Calculated properties

CaFSe₂Y (P4/nmm) by r2SCAN shifted to the HSE06 gap => refractive index perpendicular to the c axis at 589 nm 2.44, refractive index along the c axis at 589 nm 2.59